| crystal | symmetry | method | result |
|---|---|---|---|
| 4Hc-tantalum diselenide | P6_3mc, No. 186 | r2SCAN+rVV10 | Ta spin moment magnitude (with SOC) 0.27 μ_B; total spin magnetic moment with spin-orbit coupling 0.54 μB per formula unit |
| PbFeIO6 | P312, No. 149 | r2SCAN | Fe spin moment magnitude (with SOC) 3.91 μ_B |
| CoTaSe2 | P21/c | r2SCAN+rVV10 | Co spin moment magnitude (with SOC) 1.17 μ_B |
| La2NiPuO8 | P-1 | r2SCAN+U | Ni spin moment magnitude (with SOC) 0.89 μ_B; Pu spin moment magnitude (with SOC) 0.93 μ_B; total spin magnetic moment with spin-orbit coupling 1.94 μB per formula unit |
| HfTiMn2 | P4/mmm | r2SCAN | Hf spin moment magnitude (with SOC) 0.50 μ_B; Ti spin moment magnitude (with SOC) 1.10 μ_B; Mn spin moment magnitude (with SOC) 3.11 μ_B; total spin magnetic moment with spin-orbit coupling 3.78 μB per formula unit |
| Tl2CuZnF6 | I4/mmm, No. 139 | r2SCAN | Cu spin moment magnitude (with SOC) 0.76 μ_B |
| CsU2S4 | P2/m | r2SCAN+rVV10 | U spin moment magnitude (with SOC) 2.09 μ_B; total spin magnetic moment with spin-orbit coupling 4.77 μB per formula unit |
| Fr3MnBr5 | I4/mcm, No. 140 | r2SCAN+U+rVV10 | Mn spin moment magnitude (with SOC) 4.40 μ_B; total spin magnetic moment with spin-orbit coupling 5.00 μB per formula unit |
| FrMoF4 | P4/mbm | r2SCAN+U | Mo spin moment magnitude (with SOC) 1.70 μ_B |
| VCo2Pt2 | Cmcm, No. 63 | r2SCAN | V spin moment magnitude (with SOC) 1.24 μ_B; Co spin moment magnitude (with SOC) 1.83 μ_B; total spin magnetic moment with spin-orbit coupling 2.23 μB per formula unit |
| TiCrIrGa | F-43m, No. 216 | r2SCAN | Ti spin moment magnitude (with SOC) 0.19 μ_B |
| KNa2NpF6 | R3 | r2SCAN | Np spin moment magnitude (with SOC) 3.28 μ_B; total spin magnetic moment with spin-orbit coupling 3.87 μB per formula unit |